First-principles data

the CuInSe2(101)/InTaO4(010) interface was studied in r2SCAN+rVV10, where its ideal work of separation (W_sep) equals 0.68 J m-2, its shortest nearest-neighbour distance across the interface equals 2.14 Å and its interface dipole barrier equals 0.84 eV.